Al2SSe2 (Cm) by PET-MAD-S 1.6 (machine-learned potential) -> Hill-averaged shear modulus G_H 22.15 GPa, E_VRH 54.32 GPa, Poisson's ratio from the Hill-averaged bulk and shear moduli 0.226, polycrystalline longitudinal elastic wave velocity v_l 4.334 km/s, speed of sound (shear waves, polycrystal) 2.579 km/s, Debye temperature from elastic constants 293.4 K
Cu3Pd2Y2 (C2/m) by TM (remark: doubtful: it includes the strain energy of another functional's geometry) -> E_form -0.43 eV per atom
Mg2Rh (Cmcm), N_i[0] center, 36-atom host supercell by r2SCAN+D3(BJ)-ATM -> density of electronic states g(E) within roughly 0.4 eV on either side of the Fermi level 0.284 states/eV per atom
ordered GaTe0.625Se0.25S0.125 (Pm) by r2SCAN+D3(BJ) -> atomic volume 28.0 Å³/atom
PdPtSi2 (Pmn21) by MACE-MPA-0 (machine-learned potential) -> atomic volume 15.0 Å³/atom
Co2NiPt (P3m1) by DFT-PBEsol -> length of lattice vector a 2.593 Å, c 8.179 Å, crystallographic density D_x 12.96 g/cc, mean nearest-neighbor separation 2.459 Å, average distance from Pt to its 12 nearest neighbors 2.623 Å
AlLa3O(100) surface (Cmcm), 3.8-Å-thick slab by DFT-r2SCAN -> electron work function 2.26 eV
ordered Sn0.5Ge0.5O2 (Cmmm), As_O center (next to 2 Ge and 1 Sn), site fraction 1/16 by DFT-r2SCAN -> ΔE_sub 6.85 eV
ZrMoSe4 (Cm), sheet, 2 layers by HSE03 (remark: doubtful) -> ionisation energy 6.14 eV
SnS (P4/nmm), (001) surface, 11.5 Å film by DFT-HSE06 -> ionisation energy 4.62 eV; vs measured: SnS (Pnma): ionisation energy = 4.71 eV (single crystal, 300 K, XPS)
Ag2SSe3SiSr (P1), V_Se[0] center (site 1 of 3), 32-atom host supercell by MN15 -> theoretical widest gap in the density of states around E_F 3.313 eV, theoretical energy of the lowest unoccupied state relative to the highest occupied state 3.313 eV
Cl4OsSc4 (C2/c) by DFT-PBEsol -> atomic volume 21.2 Å³/atom
Cl2HgSb2Se2 (C2/m) by DFT-PBEsol -> E_form -0.44 eV per atom
BSe, Ga substituting for B in a sheet, 1 in 32 by PBEsol+D3 -> electron affinity 2.99 eV
Co2In4Sc3 (P-6), Mn_Co center (6-fold site), site fraction 1/6 by r2SCAN+rVV10 -> density of electronic states g(E) within roughly 0.4 eV on either side of the Fermi level 0.453 states/eV per atom, spin polarization P close to the Fermi level -22.75 %, net magnetic moment of the simulation cell (spin only) 6.356 μB, maximum local spin moment 3.973 μB
AlAuTi(11-20) surface (P-6m2), 10.9-Å-thick slab by DFT (LDA) -> theoretical bandgap energy 0.00 eV